Computed values

SrCo3B2 (space group P6/mmm) | r2SCAN meta-GGA | states at the Fermi level: 0.33 per eV per atom
P2 Zr1 (space group I4/mcm, #140) | r2SCAN meta-GGA | states at the Fermi level: 0.14 per eV per atom
Ge1 Mg1 Y1 (space group I4/mmm, #139) | r2SCAN meta-GGA | states at the Fermi level: 0.33 per eV per atom
gamma-MoNi3 | r2SCAN meta-GGA | states at the Fermi level: 0.75 per eV per atom
Mn2Pd3Ga (space group Cmmm) | r2SCAN meta-GGA | states at the Fermi level: 0.36 per eV per atom
Al1 Cu1 Hf4 N2 (space group P-6m2, #187) | r2SCAN meta-GGA | states at the Fermi level: 0.39 per eV per atom
Ba8 N8 Ru3 (space group C2/m, #12) | r2SCAN meta-GGA | states at the Fermi level: 0.44 per eV per atom
As1 La3 Sn1 (space group Pnma, #62) | r2SCAN+rVV10 | states at the Fermi level: 0.67 per eV per atom